DFT results

According to DFT-r2SCAN, the (100) surface of Sc7Al8TaF48 (space group P-1) has a surface energy γ of 0.78 J/m².
According to DFT-r2SCAN, the Mg2RhZn3 (01-12) surface (space group R-3m) has a surface energy γ of 1.38 J/m².
According to DFT-r2SCAN, the alpha-silicon nitride (21-30) surface (remark: may be polar) has a surface energy γ of 2.97 J/m². In the lab, Si3N4 (phase not stated) shows a mean surface energy of 1.8 J/m² (clean powder).
According to DFT-r2SCAN, the Li2(BF4)F (110) surface (space group C2/c) has a surface energy γ of 0.26 J/m².
According to DFT-r2SCAN, the (110) surface of orthorhombic ZnSiN2 (space group Pna21) (remark: may be polar) has a surface energy γ of 2.33 J/m².
At the r2SCAN+rVV10 level, the (111) surface of CaHo2Te2Se2 (space group P2/m) shows a surface energy γ of 0.49 J/m².
At the DFT-r2SCAN level, the (120) surface of BaAl2O4 (space group P212121) shows a surface energy γ of 1.46 J/m².
At the r2SCAN+U level, the MgNi4O8 (01-15) surface (space group R-3m) (remark: may be polar) shows a surface energy γ of 1.14 J/m².